Calculated properties

Zn5S4Te (space group I-4m2, No. 119); PBEsol; elastic tensor component C13 57.85 GPa; elastic tensor component C33 94.49 GPa; elastic tensor component C44 41.58 GPa; ν_VRH 0.308; longitudinal wave velocity of the polycrystalline aggregate 4.934 km/s; vt (polycrystal) 2.599 km/s
Ba2SeH2 (space group I4/mmm); PBEsol; elastic tensor component C13 22.39 GPa; elastic tensor component C33 61.41 GPa; elastic tensor component C44 15.00 GPa; ν_VRH 0.289; longitudinal wave velocity of the polycrystalline aggregate 3.500 km/s; vt (polycrystal) 1.908 km/s
NbS2H (space group R3m, No. 160); rev-vdW-DF2; elastic tensor component C13 10.40 GPa; elastic tensor component C33 44.69 GPa; elastic tensor component C44 13.89 GPa; ν_VRH 0.236
MgPbS2 (space group P63mc); rVV10; elastic tensor component C13 24.26 GPa; elastic tensor component C33 86.00 GPa; elastic tensor component C44 7.81 GPa; ν_VRH 0.362; longitudinal wave velocity of the polycrystalline aggregate 3.572 km/s; vt (polycrystal) 1.661 km/s